With r2SCAN+rVV10, we obtain for Cs2Tl2PdSn2Te9 (Fmmm) a shear modulus of 14 GPa and a Young's modulus E of 34 GPa. Calculations on KUS3 (Pnma) with r2SCAN with independent particles and HSE06's gap, where absorption reaches 1 per μm (remark: 0.40 eV above the gap) yield a photon energy at which the absorption coefficient reaches 1 μm⁻¹ of 2.53 eV.